Crystal; Space group; Case; Theory; γ_surf [J/m2]
Pt3Te26; C2/m; (001) surface; r2SCAN+rVV10; 0.2